First-principles data

* gas-phase dissociation HfI(NMe2)⁺ → HfI + NMe2⁺: ωB97M-V//ωB97X-D3(BJ) (remark: not checked against measurements; a ground state's spin is unsure; the ion is taken intact, though it has a lower isomer) ΔE of dissociation at 0 K 6.36 eV
* ZrCl3(NSi2H6)⁺ → ZrCl3⁺ + NSi2H6 (gas phase): ωB97M-V//ωB97X-D3(BJ) (remark: not checked against measurements) ΔE of dissociation at 0 K 2.97 eV
* neutral loss of BiH2 from rearranged gaseous BiH3⁺ yielding H⁺: ωB97M-V//ωB97X-D3(BJ) (remark: not checked against measurements) ΔE of dissociation at 0 K 7.62 eV
* gas-phase dissociation MgH(vinyl)⁻ → Mg(vinyl) + H⁻: ωB97M-V//ωB97X-D3(BJ) (remark: not checked against measurements) ΔE of dissociation at 0 K 2.37 eV
* anion dissociation (CrOF2⁻ → CrF2 + O⁻, gas phase): ωB97M-V//ωB97X-D3(BJ) (remark: not checked against measurements; unsure, as CCSD(T) disagrees) ΔE of dissociation at 0 K 5.56 eV
* gas-phase dissociation SiMeBr⁻ → SiBr + CH3⁻: ωB97M-V//ωB97X-D3(BJ) (remark: not checked against measurements) ΔE of dissociation at 0 K 3.99 eV
* the gas-phase dissociation Ni(C2H4)(CO)⁺ → Ni(CO)⁺ + C2H4: ωB97M-V//ωB97X-D3(BJ) (remark: not checked against measurements; unsure, as CCSD(T) disagrees; the double hybrid and the other functionals disagree) ΔE of dissociation at 0 K 1.94 eV
* gas-phase dissociation SeMe2⁺ → SeMe + CH3⁺: ωB97M-V//ωB97X-D3(BJ) (remark: not checked against measurements) ΔE of dissociation at 0 K 4.11 eV
* the gas-phase dissociation Fe(PF3)2⁺ → Fe(PF3) + PF3⁺: ωB97M-V//ωB97X-D3(BJ) (remark: not checked against measurements; a ground state's spin is unsure) ΔE of dissociation at 0 K 6.34 eV
* GeCl2I⁻ + I dissociation channel of isolated GeCl2I2⁻: ωB97M-V//ωB97X-D3(BJ) (remark: not checked against measurements) ΔE of dissociation at 0 K 0.95 eV
* the gas-phase dissociation AsH(NHMe)2⁺ → As(NHMe)2 + H⁺: ωB97M-V//ωB97X-D3(BJ) (remark: not checked against measurements) ΔE of dissociation at 0 K 8.48 eV
* MoF2Cl3⁻ + Cl dissociation channel of isolated MoF2Cl4⁻: ωB97M-V//ωB97X-D3(BJ) (remark: not checked against measurements; far from the other functionals) ΔE of dissociation at 0 K 2.25 eV